Simulation summary

gas-phase protolysis Ir(acac)(CO)2 + (CH3)2NNH2 → Ir(CH3N(CH3)NH)(CO)2 + Hacac, Hacac: acetylacetone (enol), acac: acetylacetonate; transition-state theory with Eckart tunneling on r²SCAN-D4//ωB97X-D3(BJ) (remark: the same calculation in ωB97M-V missed its lab check on rates); log10 of the rate constant in cm³ molecule⁻¹ s⁻¹ (100 °C, high-pressure limit) -23.7; log10 of the rate constant in cm³ molecule⁻¹ s⁻¹ (200 °C, high-pressure limit) -22.0; log10 of the rate constant in cm³ molecule⁻¹ s⁻¹ (300 °C, high-pressure limit) -20.9; log10 of the rate constant in cm³ molecule⁻¹ s⁻¹ (400 °C, high-pressure limit) -20.1
amorphous multicomponent oxide with In, Ga and Zn cations in a mole ratio of 2:1:3, O atom (bonded to 1 Ga and 3 Zn at 1.87 to 2.10 Å), defect-free, melt-quenched sample 3; DFT (r2SCAN) (remark: such values missed their lab check; a learned potential made the glass); quadrupole coupling C_Q of ¹⁷O -2.70 MHz; field-gradient asymmetry η 0.55